CoNiGe, (10-10) film, about 11 Å thick (on the ordered crystal's own axes), with Pt for the outermost Co by LDA => DOS within ~0.2 eV of E_F 0.917 states/eV per atom, maximum atom-resolved spin moment 0.001 Bohr magnetons
TbPtSb in F-43m by r2SCAN-L => DOS within ~0.2 eV of E_F 1.740 states/eV per atom, average band velocity magnitude at E_F 0.374 10⁵ m/s, spin polarization near the Fermi level -95.93 %, maximum atom-resolved spin moment 5.713 Bohr magnetons
TaMoN2 in P-6m2, (11-20) surface, 4.3-Å-thick slab by BEEF-vdW => DOS within ~0.2 eV of E_F 0.568 states/eV per atom
Nb2Ni7 in C2/m by PBEsol => DOS within ~0.2 eV of E_F 0.772 states/eV per atom